According to r2SCAN+rVV10, Hf3MgN4 in No. 221 has a theoretical band gap of 0.00 eV.
At the r2SCAN level, Y15TiO32 in No. 8 (remark: the magnetic order is undecided) shows a largest atomic moment of 0.70 μB, a magnetisation of 0.02 T and a lead of parallel spins over the best other order of 0.0 meV per magnetic atom.
According to r2SCAN, Pd6Sr2As in No. 12 has a bulk modulus of 101 GPa.
At the r2SCAN level, the AuLaSrSi3 (0 0 1) surface in No. 69 shows a work function of 2.61 eV.